r2SCAN+rVV10 shifted to the HSE06 gap gives ThSr$_3$Na$_2$S$_6$ (#12) a static index of refraction (electronic only) of 2.14, a high-frequency dielectric constant ε$_∞$ of 4.58, a n at 589 nm of 2.23, a long-wavelength birefringence of 0.026, a Δn at 589 nm of 0.031 and an Abbe no. of 17. r2SCAN meta-GGA gives SnGaCuRhLa (#129) a width of the hyperbolic frequency range of 0.00 eV and an average interband contribution to Im(ε) in the 800–2500 nm range of 33. r2SCAN meta-GGA gives SnZnAgSc (#47) a Bader volume averaged over Sc sites of 11.8 Å3, a Bader volume averaged over Ag sites of 21.7 Å3, a Bader volume averaged over Zn sites of 17.6 Å3 and a Bader volume averaged over Sn sites of 25.6 Å3. r2SCAN+U+rVV10 gives Mn$_5$NaCl$_{12}$ (#12) a volume per atom of 23 Å³ per atom. r2SCAN meta-GGA gives V4GaC2Sb (P-6m2) a slope of ln(magnetic moment) vs. ln(volume) of 5.29 and a K of 160 GPa. r2SCAN+U gives NpHgRb$_2$Cl$_6$ (#146) a Np-projected spin moment magnitude from a calculation with spin-orbit coupling of 2.73 μ_B and a net spin magnetisation including spin-orbit coupling of 2.87 μB per formula unit. r2SCAN+rVV10 gives AuBaLiSe$_2$ (#67) a 5p orbital population per Ba atom (occupied states) of 6.0, a Ba 5p-band center vs. VBM (occupied states) of -13.52 eV, a 5d orbital population per Au atom (occupied states) of 9.6, an Au 5d-band center vs. VBM (occupied states) of -3.74 eV, a 4p orbital population per Se atom (occupied states) of 5.2 and a Se 4p-band center vs. VBM (occupied states) of -2.52 eV. r2SCAN meta-GGA gives InCa$_2$NaF$_8$ (#47) a m$_e$* along a of 0.65 m₀, an electron m* (∥ b) of 0.69 m₀ and an electron effective mass along c of 1.1 m₀. r2SCAN meta-GGA predicts that the 119Sn Mössbauer spectrum of ZnSnS$_3$O$_{12}$ (#161) has a δ$_{IS}$ (Sn, rel. to CaSnO$_3$ or SnO$_2$) of -0.29 mm/s, a quadrupolar splitting for Sn of -0.06 mm/s, an electric field gradient V$_{zz}$ at Sn of 0.77 ×10²¹ V/m² and an EFG asymmetry parameter η at the Sn site of 0.00. r2SCAN meta-GGA gives Bi$_2$Pd$_3$Ca$_2$ (#12) a calculated energy gap of 0.0 eV. r2SCAN+rVV10 gives CaSr$_2$Te$_3$ (#164) a VB1–VB2 splitting of 0.00 eV. r2SCAN meta-GGA gives LaZrGa (P4/nmm) a ⟨q$_{Bader}$⟩(La) of 1.12 e, a ⟨q$_{Bader}$⟩(Zr) of 0.75 e and a ⟨q$_{Bader}$⟩(Ga) of -1.86 e. r2SCAN meta-GGA predicts that Ga$_3$MnZr$_3$Ge$_2$ (#189) has a NN Mn–Ga separation of 2.53 Å, a NN Ga–Ge separation of 2.63 Å and a NN Zr–Mn separation of 2.65 Å. r2SCAN meta-GGA gives Sn$_3$Pt$_4$MgCa$_2$ (#115) an ε$_1$ at 633 nm of -8.4 and an ε″(633 nm) of 8.7. r2SCAN meta-GGA predicts that CaLaAu2Zn2 (P-3m1) has an electric field gradient V$_{zz}$ at Ca of -0.92 ×10²¹ V/m², an EFG asymmetry parameter η at the Ca site of 0.00, a magnitude of e²qQ/h at the Ca site of 0.911 MHz, a highest pure quadrupole resonance frequency of calcium of 0.195 MHz, an electric field gradient V$_{zz}$ at La of -5.73 ×10²¹ V/m² and an EFG asymmetry parameter η at the La site of 0.00. r2SCAN+U predicts that VSrF$_6$ (#2) has an elastic stiffness constant C$_{24}$ of 1.9 GPa, an elastic stiffness constant C$_{25}$ of 7.5 GPa, an elastic stiffness constant C$_{26}$ of 1.2 GPa, an elastic stiffness constant C$_{34}$ of 6.1 GPa, an elastic stiffness constant C$_{35}$ of 4.4 GPa and an elastic stiffness constant C$_{36}$ of 3.6 GPa. r2SCAN meta-GGA gives SnPdMg$_4$ (#15) a 4d orbital population per Pd atom (occupied states) of 9.7, an occupied Pd 4d band center relative to the Fermi level of -3.44 eV, a 5s orbital population per Sn atom (occupied states) of 1.8, an occupied Sn 5s band center relative to the Fermi level of -7.45 eV, a 5p orbital population per Sn atom (occupied states) of 4.2 and an occupied Sn 5p band center relative to the Fermi level of -2.56 eV. r2SCAN meta-GGA gives Ca2CoH5 (I4mm) a magnitude of e²qQ/h at the Co site of 94.2 MHz and a highest pure quadrupole resonance frequency of cobalt of 20.2 MHz. r2SCAN meta-GGA gives Sn$_3$Mg$_4$Ba$_2$Sb (#115) an orbital-resolved DOS at E$_F$ for Ba 5d (eV⁻¹ per Ba atom) of 0.095, an orbital-resolved DOS at E$_F$ for Sn 5s (eV⁻¹ per Sn atom) of 0.012, an orbital-resolved DOS at E$_F$ for Sn 5p (eV⁻¹ per Sn atom) of 0.38, an orbital-resolved DOS at E$_F$ for Sb 5s (eV⁻¹ per Sb atom) of 0.044 and an orbital-resolved DOS at E$_F$ for Sb 5p (eV⁻¹ per Sb atom) of 0.24. r2SCAN meta-GGA predicts that Rh$_3$ScSi$_7$ (#167) has a ⟨q$_{Bader}$⟩(Sc) of 1.68 e, a ⟨q$_{Bader}$⟩(Rh) of -1.37 e and a ⟨q$_{Bader}$⟩(Si) of 0.35 e. r2SCAN meta-GGA gives Ga$_5$Ag$_5$Mg$_2$ (#12) an interband contribution to ε$_2$ at 3 eV of 8.4 and an interband contribution to ε$_2$ at 5 eV of 3.1. r2SCAN meta-GGA predicts that Pd2Cu6Ge (C2/m) has a lightness (L*) of 82, an a* of 2, a b* of 3 and a chroma in the CIE L*a*b* colour space of 3. r2SCAN meta-GGA gives AlGaBeSe$_4$ (#82) an electric field gradient V$_{zz}$ at Be of 0.032 ×10²¹ V/m², an EFG asymmetry parameter η at the Be site of 0.00, a magnitude of e²qQ/h at the Be site of 0.041 MHz, a highest pure quadrupole resonance frequency of beryllium of 0.021 MHz, an electric field gradient V$_{zz}$ at Ga of -1.19 ×10²¹ V/m² and an EFG asymmetry parameter η at the Ga site of 0.00. r2SCAN meta-GGA gives Ba3Rh7In2 (R-3m) a N(E$_F$) of 0.36 per eV per atom. r2SCAN meta-GGA predicts that Ga$_2$GeV$_{12}$S$_{24}$ (#44) has a net magnetization of 0.17 T. r2SCAN meta-GGA predicts that CaW2B6 (Immm) has a ratio of absorption cross-section to particle volume for a small sphere suspended in water at wavelengths of 400 to 700 nm of 17 μm²/μm³ and a ratio of absorption cross-section to particle volume for a small sphere suspended in water at wavelengths of 700 to 1350 nm of 7.5 μm²/μm³. r2SCAN meta-GGA predicts that Ir$_2$B$_3$ (#194) has a ⟨q$_{Bader}$⟩(Ir) of -0.44 e and a ⟨q$_{Bader}$⟩(B) of 0.29 e. r2SCAN meta-GGA predicts that Mn$_4$VHf (#160) has a ρ × λ (worst axis) of 15.1 ×10⁻¹⁶ Ω m² and a transport spin polarization P$_t$ of 31 %. HSE06 hybrid DFT predicts that PtNaRbP$_2$ (#63) has a calculated energy gap of 1.0 eV. r2SCAN+rVV10 gives SnAlS$_2$ (#15) a S 3p-band center vs. VBM (occupied states) of -3.96 eV. r2SCAN meta-GGA gives Ga$_4$Ir$_2$Co (#166) a N(E$_F$) of 0.40 per eV per atom. r2SCAN meta-GGA gives CuTiGe$_2$ (#129) an average interband contribution to Im(ε) in the 800–2500 nm range of 31.